Computed values

## alpha-aluminum(III) oxide, F incorporated on the O sublattice, charge 0, spin 1/2, about C2 symmetry, nucleus: Al with 1 F at 1.78 Å and 5 O at 1.85 to 1.97 Å, 2.96 Å from the atom with the most spin, mean of 2 alike
HSE06 hybrid DFT results
remark: this charge is never the stable one
²⁷Al CQ: -2.83 MHz
quadrupolar asymmetry parameter ηQ: 0.67
integrated spin magnetization in the atom's Voronoi volume: 0.009 electrons
s-orbital spin population in the atom's PAW sphere: 0.002 electrons
l = 1 component of the spin population in the atom's PAW sphere: 0.002 electrons